{"compound": "CuScS2", "space_group": "P3m1", "method": "PBEsol", "bulk modulus K [GPa]": 97}
{"compound": "O3-lithium cobalt oxide", "system": "-3% biaxial strain in the (10-10) plane", "method": "PBEsol", "conduction-band effective mass [m0]": 1.52}
{"compound": "bcc barium", "method": "PBE", "calculated energy gap [eV]": 0.0, "expt.": "band gap 0 eV (bcc, a metal, no gap)"}
{"compound": "Cu3Pt", "space_group": "Pmmm", "method": "PBEsol", "density [g cm⁻³]": 12.95, "mean NN distance [Å]": 2.533, "lattice parameter a [Å]": 2.685, "cell parameter along the b axis [Å]": 3.521, "lattice constant c [Å]": 5.231, "Pt-site bond length averaged over the 12 nearest neighbours [Å]": 2.618}